Computed values

| crystal | system | functional | μ of the departing fragment within its integration spheres at 145.09 fs [Bohr magnetons] | μ of the departing fragment within its integration spheres at 188.08 fs [Bohr magnetons] |
|---|---|---|---|---|
| reconstructed, initially unterminated m-HfO$_2$(001) with 2 F substituting for each O (2.8 per nm²) | recoil ejection of Hf from the surface, kick along the outward normal to the Hf atom, which has 4 Hf-O and 2 Hf-F bonds to the surface and lies 1.21 Å below the highest atom, 1.06 nm² cell at 0 K, one trajectory after a recoil of 17.24 eV, the departing fragment being the kicked atoms with any ligands that hung on them, less any that have broken away | r2SCAN molecular dynamics | 0.00 | 0.00 |